Computed values

When H_i in galena (lead sulfide) (Fm-3m) is calculated with r²SCAN+rVV10, the H–S nearest-neighbour bond length for charge +1 is 1.37 Å and the H–Pb nearest-neighbour bond length for charge -1 is 2.21 Å.